[HSE06] zincblende Ge₀.₅Si₀.₅, P incorporated on the Si sublattice, ordered model, charge +1: distance between P and its 4 nearest Ge neighbours = 2.41 Å, P–Ge bond-stretching stiffness for each of the 4 Ge atoms closest to P = 5.7 eV/Å²